Calculated properties

Calculations on chromium iron zinc nitride (CrFe2ZnN) (P4/mmm, no. 123) with r2SCAN yield an electronic density of states near the Fermi level (within about 0.2 eV) of 0.747 states/eV per atom, a spin polarization near EF of -45.05 % and a highest spin moment of any atom of 2.241 Bohr magnetons.